First-principles data

| Crystal | Space group | Case | Theory | Remark | Result | expt. |
|---|---|---|---|---|---|---|
| Au2Ag3 intermetallic | I4/mmm | at p = 3 GPa | DFT-HSE06 | - | DOS within ~0.2 eV of EF 0.217 states/eV per atom | - |
| beta-elemental tin | - | uniaxial strain ∥ [001]: -0.5% | DFT-PBEsol | without LO-TO splitting | maximum zone-center phonon frequency (no LO-TO splitting) 131 cm^-1 | Sn (β-Sn, I41/amd): highest zone-centre phonon = 126.6 cm⁻¹ (Γ5 mode, zero-pressure value of fit to pressure data, Raman spectroscopy) |
| aluminum monophosphide (AlP) | P4_2/mnm | - | BLYP | - | V/N 22.5 Å³/atom | - |
| Ag5Ba2SSe5Y | Cm | - | DD-RSH-CAM+SOC | - | calculated minimum direct energy gap 2.377 eV | - |
| SrPdCd intermetallic | P-6m2 | - | r2SCAN+SOC | - | V/N 26.4 Å³/atom | - |
| Ta2CuAl | I4/mmm | - | SevenNet-l3i5 (machine-learned potential) | - | formation enthalpy -0.10 eV per atom | - |
| TiSe2Cl2 | P-1 | on the lattice of ZrSe2Cl2 | r2SCAN+D3(BJ) | - | mean distance to the closest neighbouring atom 2.377 Å; mean Ti-site bond distance (CN = 8) 2.620 Å | - |
| Cl6SbTl | C2/m | - | DFT-PBEsol | - | average Cl-site bond length (first coordination sphere) 2.397 Å | - |